Computed values

According to PBE, V3ZrTm2Ge6 (space group Immm) has a volume of 17.7 Å³/atom. At the BLYP level, InGa5P5As (space group P3m1) shows a theoretical band gap of 0.74 eV.